YCu$_4$Al$_8$ (space group Immm, #71), neutral yttrium on the aluminum site (14-fold site), 26-site supercell by PBEsol => mean density of states in a window of roughly ±0.4 eV centred on E$_F$ 0.322 states/eV per atom
vanadium aluminum carbide MAX phase (space group P6$_3$/mmc, #194) by PBEsol => mean density of states in a window of roughly ±0.4 eV centred on E$_F$ 0.545 states/eV per atom